{"formula": "Sc5RhIn4", "sg": "P4/mmm", "case": "(101)-oriented surface, 12.5 Å thick layer", "xc": "DFT-LDA", "density of electronic states g(E) within roughly 0.2 eV on either side of the Fermi level [states/eV per atom]": 0.885, "largest local spin magnetic moment μ_spin [Bohr magnetons]": 0.193}
{"formula": "AuCoS2", "sg": "P63/mmc", "case": "(11-20)-oriented surface, 5.0 Å thick layer", "xc": "DFT (PBEsol)", "WF [eV]": 5.27}
{"formula": "HfSn2GeO8", "sg": "Cmmm", "xc": "DFT (r2SCAN)", "calculated electronic band gap [eV]": 2.55}
{"formula": "Pt5Ni7", "sg": "C2/m", "case": "(001)-oriented surface, 11.0 Å thick layer", "xc": "DFT (r2SCAN)", "remark": "doubtful", "surface formation energy [J m-2]": 2.37}
{"formula": "WCr8", "sg": "I4/mmm", "case": "(110)-oriented surface, 6.1 Å thick layer", "xc": "WC", "remark": "doubtful: it includes the strain energy of another functional's geometry", "surface formation energy [J m-2]": 3.82}
{"formula": "ordered Hf0.5Ti0.5Se2", "sg": "Pc", "xc": "hybrid DFT (HSE06)", "calculated electronic band gap [eV]": 0.93}
{"formula": "half-Heusler TiPtGe", "sg": "F-43m", "case": "Lu substituting for Pt, 1 in 8", "xc": "DFT (r2SCAN)", "cell length a [Å]": 5.957, "avg. dopant–NN distance (8 neighbors) [Å]": 2.916, "per-atom volume change ΔV/V_0 [%]": 0.499}
{"formula": "TbCo2B2", "sg": "I4/mmm", "xc": "DFT (PBEsol)", "remark": "not the ground state", "calculated electronic band gap [eV]": 0.00}
{"formula": "CsKPdH2", "sg": "I4mm", "case": "neutral H-site vacancy (5-fold site), periodic cell with 25 atoms", "xc": "DFT (PBEsol)", "total magnetic moment per cell [Bohr magnetons]": 1, "largest local spin magnetic moment μ_spin [Bohr magnetons]": 0.116}
{"formula": "MgSc4ZnO8", "sg": "R3m", "case": "B substituting for Zn, 1 in 4", "xc": "PET-OMat-S (machine-learned potential)", "substitutional energy [eV]": -0.28}
{"formula": "InSnSe3", "sg": "P-31m", "case": "2D sheet, 2 layers thick", "xc": "PBEsol+D3(BJ)", "EA [eV]": 4.89}
{"formula": "KGaCr2O8", "sg": "C2/m", "case": "neutral K self-interstitial, 36 atoms per supercell, pure elements as reference", "xc": "DFT (r2SCAN)", "remark": "doubtful", "formation enthalpy [eV]": -2.13}
{"formula": "Sr6Te2SeI6", "sg": "C2/m", "xc": "rev-vdW-DF2", "average volume per atom [Å3/atom]": 40.6}
{"formula": "Ti3MoRu2", "sg": "P4/mmm", "case": "Ag replacing Ru, 1-in-8 replacement", "xc": "DFT-LDA", "density of electronic states g(E) within roughly 0.4 eV on either side of the Fermi level [states/eV per atom]": 0.713}
{"formula": "FePd9Sn2", "sg": "P4/mmm", "case": "neutral Pd on the Sn site, periodic cell with 24 atoms", "xc": "mBEEF", "density of electronic states g(E) within roughly 0.4 eV on either side of the Fermi level [states/eV per atom]": 0.707, "spin polarisation near the Fermi level [%]": -17.55, "total magnetic moment per cell [Bohr magnetons]": 9.628, "largest local spin magnetic moment μ_spin [Bohr magnetons]": 3.577}
{"formula": "V4CoOs3", "sg": "Im-3m", "xc": "hybrid DFT (HSE06)", "remark": "doubtful: it includes the strain energy of another functional's geometry", "formation energy referenced to the Pm-3m phases of VCo and VOs [meV atom⁻¹]": -112.2}
{"formula": "InGaAl4Sb6", "sg": "Pm", "case": "neutral Al-on-In antisite, 48-atom cell, from the pure elements", "xc": "DFT-LDA", "remark": "doubtful: it includes the strain energy of another functional's geometry", "formation enthalpy [eV]": -0.13}
{"formula": "ZrMo2N3", "sg": "P63/mcm", "xc": "DFT-LDA", "density of electronic states g(E) within roughly 0.4 eV on either side of the Fermi level [states/eV per atom]": 0.468}
{"formula": "Ba2CdAsBi", "sg": "Cmc21", "case": "(110)-oriented surface, 9.1 Å thick layer", "xc": "DFT (PBEsol)", "IP [eV]": 2.67}
{"formula": "HgN2", "sg": "C2/m", "xc": "DFT-LDA", "remark": "doubtful: it includes the strain energy of another functional's geometry", "formation energy per atom [eV/atom]": 0.11}
{"formula": "Nb2WSe4S2", "sg": "Cm", "xc": "HSE06+D3(BJ)", "calculated electronic band gap [eV]": 0.00}
{"formula": "ordered Ga0.8Al0.2P0.8As0.2", "sg": "I-4m2", "case": "(100)-oriented surface, 7.8 Å thick layer", "xc": "mBEEF", "remark": "doubtful: it includes the strain energy of another functional's geometry", "surface formation energy [J m-2]": 0.81}
{"formula": "CaAgGe2", "sg": "Pnma", "case": "(110)-oriented surface, 9.2 Å thick layer", "xc": "HISS", "calculated electronic band gap [eV]": 0.00}
{"formula": "Ba2ZnO3", "sg": "C2/c", "case": "Pd substituting for Zn, 1 in 4", "xc": "hybrid DFT (HSE06)", "substitutional energy [eV]": 3.02}